Simulation summary

Task: estimate the r²SCAN result for the (10-10) surface of PdNi5 in P-3m1 (11.0 Å film).
Answer: workfunction 4.65 eV

Q: What does r²SCAN give for TaWMo$_2$Ru$_2$Pt$_2$ in Cmmm?
A: The atomic volume is 15.1 Å3/atom.

Q: What does HLE16 give for O1-nickel dioxide?
A: The strong optical absorption onset E$_{onset}$ at 10 μm⁻¹ is 1.399 eV, the 589 nm reflectivity is 59.24 %, the n at 589 nm is 4.525, the absorption index k at 589 nm is 3.726, the n at 193 nm is 1.034 and the absorption index k at 193 nm is 1.759.

Task: estimate the PBEsol result for VNi$_4$Ga in P$\bar{1}$ (remark: doubtful: it relaxed to a cell whose proportions differ from the given one's by over 8%).
Answer: atomic volume 11.2 Å3/atom

Q: What does r²SCAN give for a neutral hafnium antisite on the titanium site (Hf$_\text{Ti}$) in Hf$_3$NbTi$_2$C$_6$ in C2/m (24 atoms per supercell, pure elements as reference)?
A: The E$_{form}$ is -0.16 eV.

Q: What does r²SCAN give for LaIr2PdAl4 in R-3m?
A: The N(E) within ~0.4 eV of E$_F$ is 0.371 states/eV per atom.

Q: What does r²SCAN give for the (11$\bar{2}$0) surface of ScMoO$_2$ in R$\bar{3}$m (9.1 Å slab)?
A: The average nearest-neighbor distance ⟨d$_{NN}$⟩ is 2.047 Å, the separation of the film's two opposite outermost atomic planes is 7.756 Å and the minimum distance between any two atoms is 2.007 Å.

Task: estimate the PET-OMat-S (machine-learned potential) result for Ba$_2$Ca$_4$AlPb in P$\bar{1}$.
Answer: aggregate shear-wave velocity V$_S$ 1.863 km s⁻¹ and Debye temperature (elastic) 179.6 K

Task: estimate the PBEsol result for an arsenic-on-oxygen substitution (As$_\text{O}$) (next to 1 Cu) in a sheet of Sn$_3$CuO$_4$ (6.25% As doping).
Answer: N(E) within ~0.4 eV of E$_F$ 0.248 states/eV per atom

Q: What does rSCAN give for a neutral missing tellurium atom (v$_\text{Te}$) in Mo$_2$SSe$_2$Te in P3m1 (24 atoms per supercell, pure elements as reference) (remark: doubtful: it includes the strain energy of another functional's geometry)?
A: The E$_{form}$ is 1.84 eV.

Q: What does PET-OMAD-S (machine-learned potential) give for ScAgTiS$_4$ in Imma?
A: The atomic volume is 19.9 Å3/atom.

Q: What does PBEsol+DMFT give for Pd$_5$HgSe in P4/mmm?
A: The long-time d-shell moment in the paramagnet (maximum over sites) is 0.022 μB and the largest instantaneous d-shell magnetic moment is 0.680 μB.